SrInAl (C2/m); DFT (r2SCAN); atomic volume: 27 Å³ per atom